Relaxed structures from a DFT study of Ni on Ga's site at the Ga core of the perfect 60° dislocation in GaP (F-43m)

They can include metastable forms and reference structures, such as a clean host or a free molecule. Learned potentials proposed many of the starting structures, and made any amorphous part.

The defect in the dipole's cell (Ga287NiP288, charge -2, net moment 1 μB), relaxed in r2SCAN:
576
Lattice="18.2202 -18.9769 -0.8794 21.7806 18.9769 0.4988 0 0 15.4207" pbc="T T T"
P 23.798 -0.422 -0.172
Ga 25.911 0.495 -0.213
P 22.115 -3.566 0.015
Ga 17.615 -2.767 -0.007
Ga 24.332 -2.747 0.025
P 20.061 -6.724 0.149
Ga 22.279 -5.93 0.133
P 15.465 -3.609 0.071
P 19.854 -16.21 0.185
Ga 15.485 -15.423 0.232
Ga 22.141 -15.412 0.188
P 22.299 -13.037 0.216
Ga 17.857 -12.253 0.238
Ga 24.572 -12.271 0.237
P 17.901 -9.891 0.242
P 24.623 -9.873 0.218
Ga 20.116 -9.089 0.204
P 26.881 -6.634 0.201
Ga 15.627 -5.958 0.202
P 29.169 -3.272 0.199
P 15.643 -13.062 0.291
Ga 26.877 -9.057 0.26
Ga 29.135 -5.728 0.267
P 10.658 -0.667 0.266
Ga 13.509 -9.133 0.35
P 13.462 -6.802 0.355
Ga 11.181 -2.938 0.381
P 11.315 -9.914 0.468
Ga 31.628 -2.603 0.47
Ga 9.099 -6.149 0.577
P 38.895 -0.42 0.627
P 6.881 -6.811 0.678
P 9.093 -3.857 0.701
P 32.241 -0.286 0.677
Ga 34.542 0.424 0.65
Ga 4.981 -2.756 0.837
P 35.044 2.76 0.78
Ga 30.821 3.78 0.914
Ga 33.085 6.745 0.903
P 5.518 -0.433 1.032
Ga 7.867 0.296 1.043
Ga 1.172 0.42 1.003
P 28.658 2.951 1.006
P 30.864 6.082 0.987
P 8.489 2.631 1.108
Ga 26.567 6.684 1.054
Ga 28.66 9.844 1.093
Ga 10.91 3.323 1.237
P 10.88 5.781 1.218
P 26.476 9.045 1.171
P 13.132 9.093 1.242
Ga 24.523 3.565 1.308
P 24.361 5.925 1.294
Ga 13.126 6.667 1.291
P 19.876 9.078 1.332
Ga 15.39 9.884 1.309
Ga 22.098 9.877 1.3
P 22.148 12.242 1.331
P 15.451 12.275 1.313
Ga 24.366 13.056 1.288
P 15.624 2.731 1.423
P 17.696 5.916 1.369
Ga 19.92 6.708 1.36
Ga 17.724 13.039 1.351
P 17.919 15.407 1.408
P 24.534 15.416 1.369
Ga 20.204 16.213 1.414
P 13.861 -0.511 1.507
P 22.343 2.754 1.461
Ga 17.843 3.544 1.454
Ga 16.011 0.371 1.61
P 20.511 -0.421 1.71
Ga 22.678 0.409 1.708
P 27.15 -0.333 1.755
P 18.754 -3.572 1.943
Ga 20.943 -2.766 1.913
P 25.571 -3.506 1.995
Ga 14.343 -2.812 1.98
Ga 29.065 0.905 1.959
P 16.535 -16.232 2.145
Ga 18.78 -15.409 2.118
Ga 21.189 -12.245 2.144
P 21.24 -9.873 2.134
Ga 23.481 -9.084 2.136
P 16.74 -6.744 2.13
P 23.445 -6.704 2.076
Ga 18.929 -5.932 2.068
Ga 25.682 -5.883 2.105
Ga 27.827 -2.622 2.056
P 18.95 -13.043 2.159
Ga 14.582 -12.249 2.231
P 27.997 -9.906 2.206
Ga 16.8 -9.098 2.174
P 30.265 -6.602 2.224
P 14.606 -9.907 2.264
Ga 12.365 -6.039 2.3
P 12.254 -3.718 2.288
Ga 10.216 -9.174 2.418
Ga 32.557 -5.871 2.355
P 32.717 -3.487 2.402
P 10.197 -6.865 2.48
Ga 35.063 -2.745 2.461
Ga 5.844 -5.986 2.628
P 35.574 -0.411 2.567
Ga 37.856 0.401 2.562
P 5.931 -3.643 2.736
Ga 8.142 -2.98 2.668
Ga 31.344 0.665 2.664
Ga 34.065 3.634 2.725
P 31.866 2.952 2.814
P 34.161 5.964 2.81
P 2.207 -0.4 2.925
Ga 29.79 6.81 2.942
P 8.759 -0.709 2.995
Ga 4.498 0.409 2.957
P 5.013 2.751 2.992
Ga 7.364 3.477 3.03
Ga 27.651 3.728 2.987
P 29.766 9.126 3.009
P 7.466 5.877 3.052
P 27.599 6.045 3.059
Ga 9.751 6.636 3.125
Ga 12.009 9.94 3.15
Ga 25.4 9.863 3.113
P 12.171 2.614 3.204
P 14.303 5.892 3.241
Ga 23.254 6.718 3.217
P 16.519 9.082 3.245
P 23.193 9.078 3.215
P 25.419 12.219 3.187
Ga 12.617 0.241 3.325
P 25.563 2.797 3.307
Ga 14.409 3.499 3.31
P 21.049 5.92 3.29
Ga 16.545 6.699 3.282
Ga 18.763 9.868 3.258
P 18.825 12.239 3.275
Ga 21.067 13.04 3.267
P 21.262 15.404 3.331
Ga 23.509 16.236 3.31
P 19.012 2.753 3.404
Ga 21.211 3.558 3.37
P 17.191 -0.423 3.587
Ga 19.367 0.398 3.598
Ga 25.988 0.484 3.634
P 23.85 -0.409 3.671
Ga 17.617 -2.765 3.85
P 15.467 -3.606 3.927
P 22.12 -3.56 3.871
Ga 24.338 -2.747 3.881
P 19.856 -16.211 4.036
Ga 22.142 -15.412 4.041
P 20.064 -6.72 4.004
Ga 22.282 -5.926 3.988
Ga 15.491 -15.422 4.084
P 15.646 -13.061 4.145
P 22.299 -13.038 4.071
Ga 17.859 -12.252 4.093
Ga 24.572 -12.272 4.093
P 17.902 -9.889 4.097
P 24.622 -9.875 4.074
Ga 20.118 -9.087 4.059
Ga 26.877 -9.06 4.116
P 26.88 -6.639 4.057
Ga 15.63 -5.955 4.058
Ga 29.135 -5.736 4.124
P 29.168 -3.28 4.053
P 10.657 -0.663 4.12
Ga 13.518 -9.126 4.206
P 13.466 -6.796 4.211
Ga 11.183 -2.933 4.237
P 11.324 -9.904 4.324
Ga 31.631 -2.621 4.328
Ga 9.103 -6.14 4.434
P 6.882 -6.794 4.536
P 38.893 -0.42 4.482
Ga 34.562 0.422 4.51
P 9.094 -3.849 4.557
P 32.265 -0.308 4.552
P 35.05 2.76 4.633
Ga 4.982 -2.757 4.689
Ga 30.895 3.796 4.782
Ga 33.108 6.757 4.761
P 5.518 -0.434 4.886
Ga 7.866 0.296 4.898
Ga 1.172 0.418 4.859
P 28.735 2.997 4.924
P 30.888 6.096 4.852
P 8.488 2.631 4.963
Ga 26.509 6.785 5.011
P 26.463 9.115 5.048
Ga 28.667 9.865 4.958
Ga 10.911 3.324 5.093
P 10.88 5.782 5.074
Ga 13.127 6.668 5.147
P 13.132 9.094 5.098
Ga 22.1 9.877 5.149
Ga 24.369 13.05 5.129
Ga 24.475 3.59 5.23
P 17.698 5.918 5.221
P 24.341 5.943 5.158
Ga 19.922 6.709 5.211
P 19.878 9.078 5.184
Ga 15.391 9.883 5.164
P 22.149 12.241 5.182
P 15.452 12.274 5.168
Ga 17.725 13.038 5.206
P 24.535 15.412 5.218
P 15.624 2.732 5.277
P 22.318 2.753 5.327
Ga 17.844 3.546 5.305
P 17.919 15.406 5.263
Ga 20.205 16.213 5.269
P 13.861 -0.508 5.362
Ga 16.01 0.373 5.465
P 20.539 -0.414 5.564
P 27.158 -0.322 5.63
Ga 22.717 0.41 5.566
P 18.76 -3.567 5.799
Ga 14.345 -2.81 5.836
Ga 20.949 -2.762 5.771
Ga 29.079 0.886 5.819
P 23.449 -6.699 5.932
Ga 18.934 -5.927 5.924
P 25.578 -3.498 5.852
Ga 27.837 -2.627 5.916
P 16.547 -16.232 5.995
Ga 18.788 -15.407 5.97
P 18.953 -13.041 6.013
Ga 21.192 -12.242 5.999
P 21.243 -9.87 5.989
Ga 16.806 -9.093 6.03
Ga 23.483 -9.08 5.991
P 16.745 -6.74 5.985
Ga 25.686 -5.878 5.961
Ga 14.593 -12.244 6.088
P 14.613 -9.902 6.12
P 27.997 -9.906 6.063
P 30.264 -6.601 6.083
P 12.255 -3.714 6.144
Ga 12.368 -6.035 6.155
Ga 32.558 -5.877 6.212
Ga 10.223 -9.166 6.275
P 10.2 -6.859 6.336
P 32.718 -3.495 6.262
Ga 35.064 -2.749 6.317
P 35.578 -0.415 6.43
Ga 37.86 0.401 6.42
Ga 5.845 -5.976 6.487
Ga 8.143 -2.974 6.525
Ga 31.363 0.693 6.514
P 5.931 -3.635 6.593
Ga 34.095 3.64 6.587
P 31.896 2.967 6.684
P 34.174 5.97 6.668
P 2.204 -0.404 6.782
Ga 4.496 0.408 6.813
P 5.01 2.75 6.848
Ga 29.802 6.824 6.807
P 8.761 -0.705 6.851
Ga 7.362 3.476 6.886
Ga 27.667 3.746 6.891
P 7.465 5.877 6.908
P 27.608 6.064 6.934
P 29.772 9.137 6.867
Ga 9.75 6.636 6.981
Ga 12.008 9.941 7.007
Ga 25.38 9.91 6.988
P 25.412 12.251 7.047
P 12.173 2.616 7.06
P 14.305 5.893 7.097
P 21.04 5.923 7.147
Ga 16.548 6.7 7.137
Ga 23.237 6.732 7.089
P 16.522 9.084 7.1
P 23.186 9.089 7.074
Ga 18.766 9.868 7.114
P 18.827 12.24 7.131
Ga 21.07 13.039 7.122
Ga 12.618 0.243 7.18
P 25.577 2.812 7.174
Ga 14.412 3.501 7.166
Ga 21.193 3.56 7.236
P 21.262 15.404 7.187
Ga 23.511 16.229 7.165
P 19.002 2.752 7.261
P 17.195 -0.421 7.438
Ga 19.373 0.398 7.447
P 23.888 -0.391 7.542
Ga 26.039 0.506 7.552
P 22.13 -3.55 7.727
Ga 17.619 -2.763 7.705
Ga 24.35 -2.733 7.743
Ga 22.288 -5.918 7.845
P 15.469 -3.603 7.782
P 19.852 -16.211 7.894
Ga 15.514 -15.421 7.936
Ga 22.14 -15.412 7.898
P 22.299 -13.037 7.927
Ga 24.571 -12.271 7.948
Ga 17.865 -12.248 7.948
P 24.623 -9.872 7.929
Ga 20.122 -9.081 7.915
P 20.07 -6.714 7.86
P 26.881 -6.632 7.914
Ga 15.633 -5.952 7.913
P 29.167 -3.269 7.917
P 15.654 -13.059 8.002
P 17.907 -9.885 7.953
Ga 26.877 -9.056 7.973
Ga 29.133 -5.728 7.983
P 10.658 -0.66 7.976
Ga 13.522 -9.122 8.062
P 13.469 -6.792 8.066
Ga 11.183 -2.93 8.093
P 11.329 -9.898 8.181
Ga 31.625 -2.62 8.18
Ga 9.104 -6.137 8.291
P 38.887 -0.418 8.344
P 6.883 -6.789 8.392
P 9.095 -3.847 8.413
P 32.243 -0.309 8.402
Ga 34.55 0.419 8.367
Ga 4.982 -2.756 8.547
P 35.084 2.753 8.482
Ga 30.897 3.803 8.648
Ga 33.116 6.763 8.618
P 5.518 -0.433 8.742
Ga 1.169 0.418 8.716
P 30.897 6.104 8.711
Ga 7.867 0.296 8.754
P 8.488 2.632 8.819
P 28.743 3.011 8.801
Ga 28.668 9.871 8.819
Ga 10.911 3.324 8.948
P 10.881 5.782 8.929
Ga 26.495 6.819 8.873
P 26.456 9.142 8.901
P 24.336 5.953 9.015
Ga 13.127 6.668 9.002
P 13.133 9.094 8.954
P 19.878 9.078 9.043
Ga 15.392 9.884 9.021
Ga 22.099 9.878 9.014
P 22.149 12.242 9.041
P 15.452 12.276 9.026
Ga 24.367 13.054 9
P 15.627 2.733 9.135
Ga 24.467 3.601 9.1
P 17.698 5.917 9.079
Ga 19.922 6.709 9.075
Ga 17.725 13.039 9.063
P 17.917 15.408 9.122
P 24.535 15.414 9.079
Ga 20.203 16.214 9.126
P 13.863 -0.508 9.216
P 22.313 2.757 9.18
Ga 17.847 3.545 9.169
Ga 16.013 0.373 9.317
P 20.534 -0.413 9.413
Ga 22.709 0.414 9.418
Ga 20.95 -2.759 9.626
P 27.226 -0.249 9.557
P 18.76 -3.566 9.654
P 25.594 -3.471 9.711
Ga 14.345 -2.809 9.69
Ga 18.783 -15.408 9.831
P 21.246 -9.866 9.845
Ga 23.486 -9.073 9.846
P 16.746 -6.738 9.841
P 23.455 -6.689 9.788
Ga 18.935 -5.926 9.779
Ga 25.693 -5.858 9.817
Ga 27.852 -2.571 9.785
P 16.538 -16.231 9.862
P 18.953 -13.04 9.871
Ga 14.599 -12.238 9.944
Ga 21.192 -12.24 9.855
P 27.997 -9.905 9.918
Ga 16.808 -9.091 9.885
P 30.265 -6.598 9.938
P 14.615 -9.898 9.975
Ga 12.369 -6.034 10.011
P 12.255 -3.713 9.999
Ga 10.222 -9.164 10.131
Ga 32.557 -5.868 10.069
P 32.71 -3.483 10.122
P 10.201 -6.857 10.192
Ga 35.056 -2.744 10.175
Ga 29.035 1.09 10.153
Ga 5.844 -5.98 10.348
P 35.553 -0.408 10.298
Ga 37.844 0.403 10.28
P 5.931 -3.638 10.45
Ga 8.142 -2.977 10.382
Ga 31.371 0.688 10.367
Ga 34.139 3.649 10.426
P 31.967 2.953 10.5
P 34.184 5.975 10.523
P 2.206 -0.401 10.637
P 8.76 -0.707 10.707
Ga 4.497 0.409 10.668
P 5.01 2.751 10.703
Ga 7.363 3.477 10.741
Ga 27.611 3.859 10.682
Ga 29.801 6.828 10.663
P 29.773 9.141 10.725
P 7.466 5.878 10.763
P 27.585 6.144 10.798
Ga 9.751 6.637 10.836
P 12.171 2.614 10.915
P 23.188 9.085 10.935
Ga 12.009 9.943 10.861
Ga 25.389 9.887 10.87
P 25.415 12.236 10.912
Ga 12.618 0.241 11.034
P 25.569 2.829 11.032
Ga 14.41 3.499 11.021
P 14.304 5.892 10.952
P 21.046 5.921 11.008
Ga 16.546 6.699 10.994
Ga 23.247 6.727 10.963
P 16.521 9.082 10.956
Ga 18.765 9.867 10.971
P 18.826 12.239 10.986
Ga 21.069 13.039 10.979
P 21.262 15.404 11.043
Ga 23.51 16.234 11.022
P 19.016 2.755 11.122
Ga 21.216 3.559 11.111
P 17.192 -0.422 11.291
Ga 19.369 0.399 11.3
P 23.845 -0.388 11.398
Ga 25.986 0.501 11.402
P 15.467 -3.607 11.637
P 22.127 -3.551 11.582
Ga 17.617 -2.765 11.559
Ga 24.345 -2.724 11.596
P 20.069 -6.716 11.715
Ga 22.287 -5.917 11.7
P 19.854 -16.21 11.751
Ga 15.495 -15.423 11.805
Ga 22.141 -15.411 11.753
P 22.3 -13.036 11.782
Ga 17.861 -12.25 11.806
Ga 24.572 -12.27 11.803
P 17.906 -9.887 11.808
P 24.623 -9.871 11.784
Ga 20.121 -9.083 11.77
Ga 26.877 -9.054 11.826
P 26.882 -6.629 11.768
Ga 15.629 -5.956 11.768
Ga 29.134 -5.723 11.837
P 29.17 -3.266 11.773
P 10.658 -0.663 11.831
P 15.649 -13.06 11.86
Ga 13.513 -9.131 11.917
P 13.464 -6.8 11.921
Ga 11.182 -2.933 11.949
P 11.319 -9.915 12.033
Ga 31.62 -2.598 12.044
Ga 9.102 -6.142 12.147
P 6.883 -6.797 12.25
P 38.891 -0.419 12.193
Ga 34.519 0.426 12.243
P 9.094 -3.851 12.269
P 32.207 -0.282 12.296
Ga 4.982 -2.756 12.403
P 35.057 2.76 12.358
P 28.784 2.86 12.384
Ga 30.894 3.755 12.423
Ga 33.091 6.743 12.468
P 5.519 -0.433 12.598
Ga 7.867 0.295 12.61
Ga 1.17 0.419 12.569
P 30.878 6.063 12.556
P 8.488 2.631 12.674
Ga 28.663 9.861 12.682
Ga 10.911 3.323 12.803
P 10.88 5.781 12.784
Ga 26.541 6.761 12.821
P 13.132 9.094 12.808
P 26.465 9.102 12.782
P 17.697 5.916 12.934
P 24.351 5.944 12.881
Ga 13.127 6.667 12.857
Ga 19.921 6.708 12.93
P 19.877 9.077 12.898
Ga 15.391 9.884 12.875
Ga 22.098 9.877 12.872
P 22.148 12.242 12.897
P 15.452 12.276 12.88
Ga 17.724 13.039 12.917
Ga 24.367 13.054 12.855
P 24.535 15.415 12.934
P 15.623 2.73 12.988
Ga 17.843 3.543 13.02
Ga 24.547 3.592 13.015
P 17.918 15.407 12.974
Ga 20.203 16.214 12.98
P 13.86 -0.513 13.071
P 22.358 2.766 13.054
Ga 16.01 0.37 13.172
P 20.515 -0.415 13.269
Ga 22.683 0.417 13.276
P 27.157 -0.283 13.384
P 18.756 -3.569 13.508
Ga 14.341 -2.816 13.546
Ga 20.945 -2.761 13.479
P 23.451 -6.695 13.643
Ga 18.931 -5.93 13.633
P 25.585 -3.482 13.562
Ga 27.839 -2.574 13.628
P 16.54 -16.232 13.718
Ga 18.783 -15.407 13.687
P 18.952 -13.041 13.726
Ga 21.192 -12.242 13.71
P 21.244 -9.869 13.7
Ga 16.801 -9.096 13.74
Ga 23.484 -9.077 13.701
P 16.742 -6.743 13.696
Ga 25.687 -5.864 13.671
Ga 14.583 -12.246 13.798
P 14.608 -9.905 13.83
P 27.997 -9.905 13.772
P 30.266 -6.6 13.79
Ga 12.359 -6.048 13.865
Ga 32.557 -5.869 13.922
P 12.251 -3.725 13.853
Ga 10.2 -9.196 13.982
P 10.191 -6.882 14.045
P 32.715 -3.486 13.971
Ga 35.06 -2.745 14.028
Ga 28.863 1.177 13.986
P 35.576 -0.412 14.14
Ga 37.856 0.401 14.13
Ga 5.844 -5.98 14.201
Ga 8.142 -2.977 14.236
Ga 31.242 0.721 14.242
P 5.931 -3.639 14.305
Ga 34.062 3.641 14.294
P 31.862 2.977 14.378
Ni 27.866 3.449 14.448
P 34.163 5.969 14.378
P 2.206 -0.401 14.491
Ga 4.497 0.409 14.523
Ga 29.713 6.744 14.497
P 8.76 -0.708 14.562
P 5.011 2.751 14.558
Ga 7.363 3.477 14.595
P 27.628 5.731 14.586
P 7.466 5.878 14.617
P 29.755 9.079 14.572
Ga 9.75 6.637 14.691
Ga 12.009 9.942 14.715
Ga 25.391 9.894 14.716
P 12.171 2.613 14.77
P 14.303 5.891 14.807
Ga 16.546 6.698 14.848
Ga 23.246 6.723 14.807
P 16.52 9.082 14.811
P 23.19 9.084 14.789
Ga 18.764 9.867 14.826
P 18.825 12.239 14.841
P 25.414 12.24 14.767
Ga 21.068 13.039 14.834
Ga 12.617 0.239 14.89
P 25.768 2.827 14.884
Ga 14.41 3.498 14.875
Ga 21.203 3.555 14.949
P 21.043 5.92 14.862
P 21.261 15.404 14.897
Ga 23.509 16.233 14.877
P 19.006 2.752 14.972
P 17.187 -0.425 15.149
Ga 19.362 0.397 15.158
